Simulation summary

Calculations on FeBr2 (ferrous bromide) (C2/m) with r2SCAN+U+rVV10 and HSE06 yield a high-frequency dielectric constant of 3.93, an ionic part of the relative permittivity of 2.98, a refr. index of 1.98, an optical birefringence of 0.225, a below-gap reflectance of 0.108 and an electronic polarizability of 9.02 Å³ per formula unit.
Calculations on CuN3 (copper(I) azide) (I4_1/amd) with r2SCAN+rVV10 yield a cell volume per atom of 11.4 Å3/atom.